Simulation summary

r²SCAN gives Ni8Pd2Cu [No. 2] a formation energy per atom of 0.04 eV per atom.